{"formula": "LaFe", "sg": "P63/mmc", "xc": "r²SCAN", "density of states within about 0.4 eV of the Fermi level [states/eV per atom]": 0.875, "spin polarisation near the Fermi level [%]": -11.06, "largest spin moment on one atom [μB]": 1.589}
{"formula": "Mo5Ag2 intermetallic", "sg": "I4/mmm", "case": "Zn incorporated on the Ag sublattice, x_Zn = 25%", "xc": "HSE06", "density of states within about 0.4 eV of the Fermi level [states/eV per atom]": 0.612}
{"formula": "ordered NbAs0.375P0.625", "sg": "Pmm2", "case": "Sb incorporated on the P sublattice (site 3 of 5), x_Sb = 20%", "xc": "optB86b-vdW", "density of states within about 0.4 eV of the Fermi level [states/eV per atom]": 0.350}
{"formula": "A15 V3Ir", "sg": "Pm-3n", "case": "Sn substituting for Ir, 1 in 8", "xc": "HLE17", "density of states within about 0.4 eV of the Fermi level [states/eV per atom]": 1.064}